DFT results

Ba2GdBiO6 (space group R-3) was studied in DFT-PBE, where its magnetic moment per atom equals 0.0 μ_B/atom.